Calculated properties

1. thermal ALD of TiSi2 on Si-terminated C54-TiSi2(111) from Ti(N(CH3)2)3Cp, then SiH4, then H2, doses: 10 Pa for 2 s then 100 Pa for 10 s then 100 Pa for 10 s, with 5 s purges: a mean-field microkinetic model on r²SCAN+rVV10//rev-vdW-DF2 (worse than guessing on published processes) (remark: this model missed its lab check; the model has no sink for the precursor's carbon, so any that stays limits growth; saturation is unsure, as dense layers rebuild the surface; no growth of TiSi2, with solid SiC favoured; that may be false, as this functional puts deposition too far uphill) net Si loading per cycle at T = 100 °C 0.00 atoms/nm², net Ti loading per cycle at T = 100 °C 0.00 atoms/nm², net Si loading per cycle at T = 200 °C 0.00 atoms/nm², net Ti loading per cycle at T = 200 °C 0.00 atoms/nm², net Si loading per cycle at T = 300 °C 0.00 atoms/nm², net Ti loading per cycle at T = 300 °C 0.00 atoms/nm²